Calculated properties

[RPBE//r2SCAN+rVV10] Cl(0.5 ML, fourfold hollow)/Cu(100) in a c(2×2) structure, reaction RuO4 → RuO3(Cl)* + O* (insertion of its Ru=O into the surface's bond to Cl, with what it took from the surface in brackets, in which further bonds part too), 1.01 nm² periodic slab model (remark: r2SCAN+rVV10 missed its lab check on barriers; a higher saddle may lie on the way; the saddle may be that of another motion): energy barrier with respect to the adsorbed state = 2.72 eV, apparent activation energy relative to the separated reactants = 2.93 eV
[optB88-vdW//r2SCAN+rVV10] GaN(0001) with 75% of the surface Ga atoms bearing OH and 25% bearing H2O, reaction Mo(CO)6 → Mo(CO)5* + CO, 1.05 nm² periodic slab model (remark: r2SCAN+rVV10 missed its lab check on barriers; the polar slab has an unscreened field; the slab has a lower form): energy barrier with respect to the adsorbed state = 1.35 eV, apparent activation energy relative to the separated reactants = 0.84 eV
[ωB97M-V//r2SCAN+rVV10] chlorine-functionalized SiO2(101) in the α-cristobalite phase with 4.9 Cl per nm², reaction Cl* + HfCp(NMe2)3 → NMe2* + Hf(C5H5)Cl(NMe2)2 (HfCp(NMe2)3 = (cyclopentadienyl)tris(dimethylamido)hafnium), 1.63 nm² periodic slab model (remark: r2SCAN+rVV10 missed its lab check on barriers; a lower path may exist): energy barrier with respect to the adsorbed state = 0.81 eV, apparent activation energy relative to the separated reactants = 0.08 eV
[HSE06-D3(BJ)//r2SCAN+rVV10] OH-terminated a-HfO2 (6.7 groups/nm²) following O–H* + Mo[N(CH3)2]4(g) → O–Mo[N(CH3)2]3* + HN(CH3)2(g), reaction Mo(NMe2)3* + H2 → MoH(NMe2)2* + HNMe2, 1.19 nm² periodic slab model (remark: not checked against measurements; one patch of a glass that a learned potential made; the precursor's own reaction is doubtful): energy barrier with respect to the adsorbed state = 0.83 eV, apparent activation energy relative to the separated reactants = 0.70 eV, ΔE, separated reactants → adsorbed products = -0.20 eV, ΔE_r for non-interacting reactants going to non-interacting products = 0.49 eV, energy of desorption of the volatile product = 0.69 eV
[optB88-vdW//r2SCAN+rVV10] TiN(111) slab with NH groups filling all the positions that would continue the N sublattice, reaction N-H* + Hf(NEtMe)4 → N-Hf(NEtMe)3* + HNEtMe (Hf(NEtMe)4 = tetrakis(ethylmethylamido)hafnium), 1.47 nm² periodic slab model (remark: r2SCAN+rVV10 missed its lab check on barriers; from a constrained structure, not a true saddle): energy barrier with respect to the adsorbed state = 1.11 eV, apparent activation energy relative to the separated reactants = -0.07 eV
[RPBE//r2SCAN+rVV10] disordered RuO2 layer on Ru(0001), with 3.8 OH per nm² (a model of ruthenium's native oxide), reaction Ta(NMe2)5 → C10H29N5Ta* + H* (by C-H scission; Ta(NMe2)5 = pentakis(dimethylamido)tantalum), 1.57 nm² cell (remark: r2SCAN+rVV10 missed its lab check on barriers; its electronic state is in doubt; one patch of a glass that a learned potential made; other bonds change too): energy barrier with respect to the adsorbed state = 1.11 eV, apparent activation energy relative to the separated reactants = 1.72 eV
[rev-vdW-DF2//r2SCAN+rVV10] clean W(110) surface, reaction C3H7O* → C3H6 + OH* at a full inhibitor layer of isopropanol (bound by iPrOH → C3H7O* + ½ H2; 4.0 per nm²), 1.48 nm² periodic slab model (remark: r2SCAN+rVV10 missed its lab check on layers' densities and losses): activation energy barrier = 0.95 eV, largest barrier from any local minimum along the path = 0.84 eV, ΔE_rxn to the adsorbed products = 0.38 eV, reaction energy including product desorption = 0.79 eV, energy of desorption of the volatile product = 0.41 eV
[optB88-vdW//r2SCAN+rVV10] amorphous TiO2 with 4.1 OH per nm², carrying the product of O-H* + Mo(cht)(CO)3 → O-Mo(CO)3(cht·H)*, reaction Mo(CO)3(cht·H)* + H2 → MoH(CO)3(cht·H)* + H* (with that H on an atom that held the fragment), 1.46 nm² cell (remark: not checked against measurements; a higher saddle may lie on the way; one patch of a glass that a learned potential made): energy barrier with respect to the adsorbed state = 1.13 eV, apparent activation energy relative to the separated reactants = 1.01 eV
[optB88-vdW//r2SCAN+rVV10] β-Si3N4(0001) with 6.0 Cl and 6.0 NH per nm², reaction Cl* + Hf(NEtMe)4 → NEtMe* + HfCl(NEtMe)3 (Hf(NEtMe)4 = tetrakis(ethylmethylamido)hafnium), 1.50 nm² cell (remark: r2SCAN+rVV10 missed its lab check on barriers): energy barrier with respect to the adsorbed state = 2.40 eV, apparent activation energy relative to the separated reactants = 1.50 eV
[optB88-vdW//r2SCAN+rVV10] amorphous Al2O3 with 7.2 OH/nm², reaction C10H23Si* + H2 → C10H24Si + H* at a full inhibitor layer of (dimethylamino)dimethyl(octyl)silane (bound by SiMe2(nOct)(NMe2) + H* → SiC10H23* + C2H7N; 2.7 per nm²), 1.11 nm² periodic slab model (remark: r2SCAN+rVV10 missed its lab check on layers' densities and losses; a lower path may exist; crowded by its periodic images; includes a surface proton's move; one patch of a glass that a learned potential made; other bonds change too; the slab has a lower form): energy barrier with respect to the adsorbed state = 2.46 eV
[rev-vdW-DF2//r2SCAN+rVV10] clean TiSi2(001) with the C54 structure, reaction C5H13O2Si* + H2O → C5H14O2Si + OH* at a full inhibitor layer of trimethoxy(propyl)silane (bound by Si(nPr)(OMe)3 → SiC5H13O2* + CH3O*; 1.3 per nm²), 1.57 nm² periodic slab model (remark: r2SCAN+rVV10 missed its lab check on layers' densities and losses; the slab has a lower form): energy barrier with respect to the adsorbed state = 0.64 eV, apparent activation energy relative to the separated reactants = -0.17 eV, ΔE, separated reactants → adsorbed products = -0.83 eV, ΔE_r for non-interacting reactants going to non-interacting products = 0.57 eV, energy of desorption of the volatile product = 1.40 eV
[rev-vdW-DF2//r2SCAN+rVV10] clean Pt(111) surface, reaction C2H3O2* + H2O → AcOH + OH* at a full inhibitor layer of acetic acid (bound by AcOH → C2H3O2* + ½ H2; 7.2 per nm²), 1.67 nm² periodic slab model (remark: r2SCAN+rVV10 missed its lab check on layers' densities and losses; a higher saddle may lie on the way; includes a rearrangement of the surface): energy barrier with respect to the adsorbed state = 0.73 eV
[HSE06-D3(BJ)//r2SCAN+rVV10] Ge(100)-(2×1), with one H on each dimer atom, reaction Ge-H* + Si2H6 → Ge-SiH2(SiH3)* + H2, 1.28 nm² cell (remark: r2SCAN+rVV10 missed its lab check on barriers; other bonds change too): energy barrier with respect to the adsorbed state = 1.88 eV, apparent activation energy relative to the separated reactants = 1.32 eV
[HSE06-D3(BJ)//r2SCAN+rVV10] amorphous WO3 with 4.1 × 10¹⁴ OH/cm² (model of W native oxide), reaction O-H* + Mo(PhEt)2 → O-Mo(PhEt)(PhEt·H)* (Mo(PhEt)2 = bis(ethylbenzene)molybdenum), 1.46 nm² periodic slab model (remark: r2SCAN+rVV10 missed its lab check on barriers; a lower path may exist; a spin crossing wasn't calculated; an electron probably moves on adsorption; its electronic state is in doubt; one patch of a glass that a learned potential made; the adsorbed molecule is an ion; the path was followed in a higher electronic state): energy barrier with respect to the adsorbed state = 0.78 eV
[optB88-vdW//r2SCAN+rVV10] bare cubic TaN(100), distorted, reaction Hf(NEtMe)4 → Hf(NEtMe)3* + NEtMe* (Hf(NEtMe)4 = tetrakis(ethylmethylamido)hafnium), 1.54 nm² cell (remark: r2SCAN+rVV10 missed its lab check on barriers; a structure isn't fully relaxed; an approximate top, which may be no true saddle; its electronic state is in doubt; the ideal slab's distortion is peculiar to this cell): energy barrier with respect to the adsorbed state = 0.49 eV, apparent activation energy relative to the separated reactants = -2.94 eV
[ωB97M-V//r2SCAN+rVV10] Si(100)-(2×1), with one NH2 and one H on each dimer, and every NH2 on the same side of the row, reaction N-H* + HfCp(NMe2)3 → N-Hf(C5H5)(NMe2)2* + HNMe2 (HfCp(NMe2)3 = (cyclopentadienyl)tris(dimethylamido)hafnium), 1.18 nm² cell (remark: r2SCAN+rVV10 missed its lab check on barriers): energy barrier with respect to the adsorbed state = 0.60 eV, apparent activation energy relative to the separated reactants = -0.27 eV